DFT results

clean Pt(111) surface, C atom (in C6H18N3Si; bonded to 3 H and N; C-N 1.45 Å) of reacted SiH(NMe2)3 (split into C6H18N3Si (on Pt) and H (on Pt)), adsorbed at an areal density of 0.94/nm²; r²SCAN ΔSCF on r²SCAN+rVV10 geometries (remark: its lab check passed, but had no case like this; other products may be lower; the hole is probably overscreened in this small cell); C 1s BE (vs. E_F, one-point calibration to experiment): 285.39 eV
amorphous gallium zinc oxide with an atomic Ga:Zn ratio of 1:5, Ga atom (bonded to 4 O; 3.63 Å from the defect) at an O vacancy with one H 2.5 Å away (charge -1; as H on metal; the missing O was bonded to 1 Ga and 3 Zn; the metals nearest to the vacant site are Ga at 1.6 Å, Zn at 1.6 Å, Zn at 1.7 Å, Zn at 2.5 Å and Ga at 3.2 Å); LAK on r²SCAN geometries (remark: such values missed their lab check; a learned potential made the glass; metals trap two of the electrons, and in HSE06 such forms are almost never as stable as charge +1); quadrupole interaction constant C_Q of the ⁷¹Ga nucleus: -18.0 MHz
beta-silicon nitride (P6_3/m), C(Si)–Ge(Si) complex, total magnetic moment 1 μB for q = -1 and 0 μB for q = -2; r²SCAN (remark: such barriers missed their lab check, and real ones can be far lower); classical electron-capture energy barrier from the crossing of the configuration-coordinate curves, initial charge -1: 0.00 eV; Marcus barrier for conduction-band electron capture by the -1 charge state: 0.01 eV; nonradiative hole capture barrier in the Marcus approximation, charge state -2 before capture: 0.65 eV
reaction Al(N(CH3)2)3* → Al(N(CH3)2)2* + N(CH3)2* on Al/Cu-terminated θ-CuAl2(101); harmonic transition-state theory on rev-vdW-DF2 (remark: this method missed its lab check on barriers); log10 of the forward rate coefficient in s⁻¹ at 200 °C: 8.3; log10 of the forward rate coefficient in s⁻¹ at 300 °C: 9.1; log10 of the forward rate coefficient in s⁻¹ at 400 °C: 9.7; log10(k_rev/s⁻¹) at 300 °C, per site at unit coverages: 9.2; log10 of the reactive sticking probability at 300 °C: 0.0
TiI adsorbed on Al-terminated γ-TiAl(110) precovered with 17.5 Al per nm², lateral cell area: 1.37 nm²; r²SCAN+rVV10//rev-vdW-DF2 (remark: the same calculation in rev-vdW-DF2 missed its lab check on clean surfaces; the slab's lower magnetic state isn't used); formation energy relative to Ti(s), HI(g) and H2(g): -1.81 eV
gas-phase dissociative electron attachment e⁻ + NbPhCl4 → NbPhCl3⁻ + Cl; PBE0-D3(BJ)//ωB97X-D3(BJ) (remark: not checked against measurements); thermochemical threshold at 0 K: 0.87 eV
amorphous oxide with a metal composition of In:Ga:Zn = 1:3:6, O atom (of a hydroxyl; neighbours Zn at 2.01 Å (which has 4 O), Zn at 2.01 Å (4 O), Ga at 2.03 Å (5 O); H at 0.997 Å; 1.0 Å from the defect) at interstitial H (charge +1; as a hydroxyl; nearest metals Zn at 2.3 Å, Zn at 2.4 Å, Ga at 2.5 Å, Zn at 2.6 Å and Ga at 2.7 Å), 1 eV smearing, energy calibration from the experimental ZnO peak position; r²SCAN with half a core hole (remark: not checked against measurements; a learned potential made the glass); O K-edge σ_abs at peak 1 of 2: 0.72 Mb; cross section at the 2nd of 2 maxima in the O K-edge NEXAFS: 1.83 Mb
bare Au(111) surface, ordered monolayer of the sulfonic acid C10H5F17O3S (R-SO3H → RSO3* + ½ H2, R = 1H,1H,2H,2H-perfluorodecyl), 3.43 molecules/nm², 1 per cell; BEEF-vdW on rev-vdW-DF2 geometries (remark: not checked against measurements; without the herringbone reconstruction); SAM formation energy per molecule vs the unfunctionalized surface and gas-phase precursor (negative if exothermic): -0.79 eV; work function of the unfunctionalized surface: 5.37 eV
one Sc atom incorporated in the a-SiC:H network with 42% H, charge state q = +1, electron chemical potential at midgap, average over the cells' most stable sites; PBEsol on r²SCAN geometries (remark: not checked against measurements; the glass is a bond-switching model; the glass settled further in some cells); E_sol (ref. bulk Sc): 0.53 eV; incorporation energy relative to an isolated Sc atom: -4.00 eV
N-for-O substitution with extra H near the interface of a-SiO2 capping a-InGaZnO4 (model 2), a-InGaZnO4 side of interface 1, d = 6.4 Å; HSE (remark: one site in one model; includes a wider rearrangement of the stack; an unsure charge correction; its depth differs with its charge; not checked against measurements); E_reaction (passivation, H2 reservoir) at E_F = E_midgap of amorphous InGaZnO4, negative for exothermic: -1.70 eV
HZO (Pc), F(O)–Ta(Hf) complex, polar orthorhombic phase, Hf and Zr in alternate (001) planes, charge -1, spin 1/2, on the O site with 2 Hf and 2 Zr at a mean 2.19 Å, about C1 symmetry, nucleus: O with 1 Hf at 2.09 Å, 1 Ta at 2.09 Å and 1 Zr at 2.13 Å, 2.09 Å from the atom with the most spin; HSE (remark: this charge is never the stable one); p-orbital spin population in the atom's PAW sphere: 0.017 electrons
4H-silicon carbide (P6_3mc), Ga(Si)–Mg(Si) complex, 4H polytype, charge 0, spin 3/2, on the hexagonal site of Si and the quasi-cubic site of Si, about Cs symmetry, nucleus: Mg with 4 C at 2.08 to 2.17 Å, part of the defect, 2.08 Å from the atom with the most spin; PBEsol on HSE06 geometries; C_Q(²⁵Mg): -2.29 MHz; atomic spin population (Voronoi partitioning): 0.117 electrons
monoclinic hafnium oxide (P2_1/c), Al(Hf)–Al(Hf) complex, ground-state structure at each charge state q; HSE (remark: not checked against measurements); V_rel (q = 0): -8.3 Å3; dE_f/dε for biaxial strain in the (001) plane, tension positive, q = 0: 370 meV/%; dE_f/dε (uniaxial stress ∥ [100], tensile ε > 0, q = 0): 79 meV/%
amorphous indium gallium oxide with an atomic In:Ga ratio of 1:2, O atom (bonded to 1 In and 2 Ga; 2.34 Å from the defect) at an O vacancy holding one H (charge -1; as H on metal; the missing O was bonded to 2 In and 1 Ga; nearest metals In at 1.6 Å, Ga at 1.8 Å, In at 2.5 Å, Ga at 3.1 Å and Ga at 3.3 Å); r²SCAN (remark: such values missed their lab check; a learned potential made the glass; metals trap two of the electrons, and in HSE06 such forms are almost never as stable as charge +1); ¹⁷O quadrupole coupling constant (C_Q): 5.95 MHz; quadrupolar asymmetry: 0.27
missing O atom near the interface of a HfO2 film on Ge(001), 1.2 Å into the amorphous HfO2 from interface 1, the upper (001) face of Ge against HfO2, at a site bonded to 1 Ge + 1 Hf, Fermi level at the VBM of Ge, against O2 molecules; HSE (remark: one site in one model; not checked against measurements); formation energy (q = 0): 2.73 eV
bare Mo(110), band of the rock of CH3 bonded to Si (mixed with the rock of CH3 bonded to Mo and Si; the lower in wavenumber of 2 such; one mode per cell) at the reacting site after the step SiMe3(NMe2) → SiMe3* + NMe2*, 1.1 nm² cell; r²SCAN+rVV10 (remark: the product may have lower forms); fraction of the band's vibrational character from the assigned motion: 69 %
Al(CH3)3I* → Al(CH3)3* + I* on the Al-terminated D0₂₃ ZrAl3(110) surface; RPBE//rev-vdW-DF2 (remark: this method puts whole depositions too far uphill; an adsorbate has partly split); energy change of the surface reaction, each species adsorbed on its own: -0.44 eV
S diffusion toward the bulk at the Si-terminated NbSi2(10-12) surface, 1.0 S atoms/nm², from the lowest-energy site within 2.15 Å below the surface to the lowest-energy site at a depth of 2.15–4.3 Å; rev-vdW-DF2 (remark: not checked against measurements; a host atom moved far off its site; metastable, as a structure with a displaced host atom lies over 1 eV lower; the saddle leads to a state with a displaced host atom; not the effective barrier, as the route passes a lower minimum that would trap the atom); E_TS − E_IS without zero-point energy: 1.06 eV
breaking of the Mo-O bond in a cluster model of MoO3, MoO2(OH)-OMoO2OH, on reaction with HBr in the aqueous phase, 3 additional explicit water molecules, 1 M preassociated etchant, incoming ligand binds to the metal first; B3LYP-D4/C-PCM (remark: this method missed its lab check; the vibrations don't confirm a saddle; the metal has fewer neighbors than in many solids, so may react far more easily than its film; the metal may hold too few waters; ωB97M-V's barriers on metals are below measured ones; forms with a further bridge, which can be much lower, were left out); Gibbs free energy rise ΔG (25 °C, between the two barrier-defining points of ωB97M-V): 57.1 kJ/mol
disilicon dinitride oxide (Cmc2_1), F(O)–P(Si) complex, -1 charge state, S = 1/2, symmetry close to C1; DD-PBE0 on HSE06 geometries (remark: this charge is never the stable one); total spin population on the F atoms: 0.00 electrons; total spin population on the N atoms: 0.27 electrons; total spin population on the O atoms: 0.08 electrons; total spin population on the P atoms: 0.44 electrons; total spin population on the Si atoms: 0.20 electrons
α-Al2O3 (R-3c), C on O's site next to Ga on Al's site, in its lowest form at each charge; r²SCAN (remark: not checked against measurements); (-1/-2) thermodynamic transition level above the valence band edge: 4.58 eV; pressure coefficient of ε(-1/-2) − E_V: 32 meV/GPa; pressure coefficient of the energy separation from the (-1/-2) level up to the CBM: 18 meV/GPa
aluminum nitride, B(Al)–Ca(Al) complex, charge -1, atom: N with 1 B at 1.45 Å, 2 Al at 1.87 Å and 1 Ca at 2.24 Å, 1.5 Å from the defect; HSE06 ΔSCF on r²SCAN geometries (remark: such values missed their lab check); N 1s BE shift vs. pristine crystal: -0.68 eV
isolated Co_ad on Ta(110) (biaxial tension, ε = 1.5%); r²SCAN+rVV10 (remark: not checked against measurements; functionals disagree on its spin); activation energy for adatom hopping along the easiest direction: 0.503 eV
(101)-oriented alpha-cristobalite SiO2 with a silanol number of 4.9 OH/nm2 (all single silanols), reaction O-InMe2* + OH → O-InMe(OH)* + Me (ligand's substitution by a radical; following O-H* + InMe3 → O-InMe2* + CH4; the grafted In is bonded to one O and one OH of the surface), lateral cell size 1.63 nm²; HSE06-D3(BJ)//r²SCAN+rVV10 (remark: not checked against measurements); reaction energy with reactants and products at infinite separation: -1.24 eV; reaction energy from separated reactants to separated products at the most favorable site found: -1.37 eV; energy change on going from infinitely separated reactants to surface-bound products, before any desorb: -1.51 eV; energy change on desorption of the product molecule (adsorbed → gas): 0.27 eV